First-principles data

According to PBEsol+SOC, orthorhombic PtCo₅Al₆ (#65) has a density of states within about 0.4 eV of the Fermi energy of 0.510 states/eV per atom, a maximum local spin moment of 0.321 μ_B and a largest absolute orbital contribution to an atom's magnetic moment of 0.012 μ_B. According to r2SCAN meta-GGA, TaPt3Se8 (C2/m) (+1.6% uniaxial strain along [001], other dimensions held) has a density of states within about 0.4 eV of the Fermi energy of 0.266 states/eV per atom.